Computed values

CaZnBi2 (I4/mmm, no. 139) was studied in r2SCAN+rVV10, where its bulk modulus equals 42 GPa.

Within r2SCAN meta-GGA, ScNiRh2 (P4/mmm, no. 123) is found to have a bulk modulus of 182 GPa.